Simulation summary

We ran harmonic transition-state theory on rev-vdW-DF2 on the cyclo[CH(SiH2)CHCHCHCH](a) → cyclo[CH(SiH)CHCHCHCH](a) + H(a) step on a Mo5Si3(110) slab with Si termination (remark: this method missed its lab check on barriers) and found that its lg(k_fwd/s⁻¹) at 200 °C is 7.7, its lg(k_fwd/s⁻¹) at 300 °C is 8.7, its lg(k_fwd/s⁻¹) at 400 °C is 9.3 and its common logarithm of the rate constant of the back reaction in s⁻¹ per site, at 300 °C and unit coverages is 7.9.